Simulation summary

crystal & system & functional & remark & k_stretch(Ti–As) for the 4 nearest As atoms [eV/Å²] \\
\hline
ZB GaAs & Ti_Ga center, q = -1, spin state 2S = 2 & PBEsol & from a small supercell, whose images affect the defect strongly; the force constants are rough; sensitive to a small gap between the defect's levels & 6.8 \\